formula & theory & remark & dissociation energy at 0 K [eV] \\
\hline
gas-phase dissociation Pd(allyl)⁺ → Pd + allyl⁺ & ωB97M-V//ωB97X-D3(BJ) & not checked against measurements; unsure, as CCSD(T) disagrees & 3.14 \\
gas-phase dissociation SnMe3(OSiH3)⁻ → SnMe3⁻ + SiH3O & ωB97M-V//ωB97X-D3(BJ) & not checked against measurements; the ion is at best metastable; a dipole-bound anion wouldn't show in this basis & 2.74 \\